Computed values

GGA-PBEsol run on Pt5CoSi2Ge (space group Pm) finished: shortest Co–X distance (X in the first shell) = 2.314 Å, longest Co bond length in the first coordination shell = 2.364 Å
GGA-PBEsol run on monoclinic Co₂PtNi (space group C2/m, #12) finished: shortest Co–X distance (X in the first shell) = 2.439 Å, longest Co bond length in the first coordination shell = 2.641 Å
r²SCAN run on monoclinic Sr₄CuCoN₄ (space group C2/m, #12) finished: shortest Co–X distance (X in the first shell) = 1.669 Å, longest Co bond length in the first coordination shell = 1.669 Å
GGA-PBE run on monoclinic IrCo (space group Pm, #6) finished: shortest Co–X distance (X in the first shell) = 2.501 Å, longest Co bond length in the first coordination shell = 2.717 Å
GGA-PBEsol run on monoclinic Fe₂Co₃PtNi₆ (space group Pm, #6) finished: shortest Co–X distance (X in the first shell) = 2.428 Å, longest Co bond length in the first coordination shell = 2.617 Å
GGA-PBEsol run on monoclinic RuCoSi₂ (space group P2₁, #4) finished: shortest Co–X distance (X in the first shell) = 2.305 Å, longest Co bond length in the first coordination shell = 2.839 Å
GGA-PBEsol run on K2CoI4 (space group P21/m) finished: shortest Co–X distance (X in the first shell) = 2.536 Å, longest Co bond length in the first coordination shell = 2.537 Å
GGA-PBEsol run on RhCo7 (space group C2/m) finished: shortest Co–X distance (X in the first shell) = 2.411 Å, longest Co bond length in the first coordination shell = 2.573 Å